Computed values

We ran hybrid DFT (HSE06) on Si5Ge3N16 (P-1, triclinic) and found that its formation energy referenced to the Pa-3 phases of SiN2 and GeN2 is 17.23 meV per atom.